TiAuAl [F-43m] by WC (remark: doubtful) → harmonic average of the effective mass of holes over crystal directions 1.861 mₑ
ordered SnSe0.75S0.25 [No. 8] by r2SCAN+rVV10 → avg. distance from S to its 3 NNs 2.651 Å, avg. distance from Se to its 3 NNs 2.797 Å
lutetium scandium indium nitride (LuSc2In2N5) [No. 44] by r2SCAN+SOC (remark: doubtful: it includes the strain energy of another functional's geometry) → E_form -1.24 eV per atom
Al6As5Sb [No. 115], at p = 3 GPa by r2SCAN+rVV10 → V/N 22.9 Å³/atom
calcium tin fluoride (CaSnF6) [No. 149], at p = 4 GPa by LDA → calculated band gap 5.65 eV
YScGa intermetallic [No. 129], fixed YScSn cell by r2SCAN → average nearest-neighbour interatomic distance 3.081 Å, avg. NN distance at the Ga site (9 neighbors) 3.133 Å
lithium copper scandium selenide (LiCuSc2Se4) [No. 121] by r2SCAN → E_form -1.39 eV per atom
La2YCd intermetallic [No. 123] by HSE12+SOC (remark: doubtful) → density of electronic states g(E) within roughly 0.2 eV on either side of the Fermi level 1.033 states/eV per atom
SrPd5 intermetallic [No. 191] by SevenNet-l3i5 (machine-learned potential) → highest phonon frequency at q = 0 for the cell used in the calculation 228.1 cm⁻¹
Ta2Nb2AsSb3 [No. 25] by PET-OMat-S (machine-learned potential) → bulk modulus K 139 GPa
YTiPdCu intermetallic [No. 216] by HSE06 → lowest optical phonon frequency at Γ (imaginary shown as negative) 77.37 cm⁻¹
lanthanum iridium telluride (La2IrTe) [No. 166] by BEEF-vdW → E_form -1.18 eV per atom
chalcopyrite CuInS2 [I-42d] by PBEsol → single-crystal elastic constant C44 38.68 GPa, VRH Poisson's ratio 0.343, aggregate compressional wave velocity VP 4.789 km/s, speed of sound (shear waves, polycrystal) 2.341 km/s, Debye temperature (elastic) 284.7 K; vs measured: Debye temperature = 273 K (T -> 0 K)
Li2MgCdBiSb [Pmm2], +3.6% shear strain between [001] and [100] by r2SCAN → energy difference ΔE with respect to the unstrained lattice 2.952 meV per atom, shear component of the stress tensor 1.031 GPa
SnSi7C8 [P-4m2] by PET-OMAD-S+D3(BJ) (machine-learned potential) → lowest optical phonon frequency at Γ (imaginary shown as negative) 105.6 cm⁻¹, average lattice thermal conductivity at 300 K 170.1 W m-1 K-1, lattice thermal conductivity κ⊥ (normal to c) at 300 K 220.0 W m-1 K-1, lattice thermal conductivity κL along c at 300 K 70.23 W m-1 K-1, mean κ_lat of the monoisotopic crystal at T = 300 K 212.2 W m-1 K-1
In2SbSe [No. 123] by PBEsol (remark: without LO-TO splitting) → highest-frequency Γ mode without LO–TO splitting 166 cm⁻¹
Fe5Ni intermetallic [No. 123], -3% [001] uniaxial strain by PET-OMat-S (machine-learned potential) (remark: not the ground state) → V/N 11.3 Å³/atom
CuV2O6 [P-1] by M05 → net spin moment 0.11 μB/atom
Ga2AlB2N5 [No. 160] by HSE06 → calculated band gap 4.06 eV
tantalum molybdenum oxide (Ta3MoO6) [No. 146] by r2SCAN+D3(BJ) → V/N 11.2 Å³/atom
titanium hafnium germanide (TiHf2Ge6) [No. 21] by SevenNet-0 (machine-learned potential) → Voigt–Reuss–Hill shear modulus 42.46 GPa, VRH Young's modulus 111.9 GPa, highest phonon frequency at q = 0 for the cell used in the calculation 219.0 cm⁻¹, VRH Poisson's ratio 0.317, aggregate compressional wave velocity VP 4.195 km/s, speed of sound (shear waves, polycrystal) 2.170 km/s
Ti3VCN [No. 44] by r2SCAN+SOC (remark: doubtful: it includes the strain energy of another functional's geometry) → E_form -1.01 eV per atom
Zr5Zn [P-62m] by HISS → lowest optical phonon frequency at Γ (imaginary shown as negative) 59.59 cm⁻¹
GaO (gallium(II) oxide) [No. 71], +4.5% biaxial strain in (001), no Poisson relaxation by DD-PBE0 → calculated direct gap Eg,dir 2.497 eV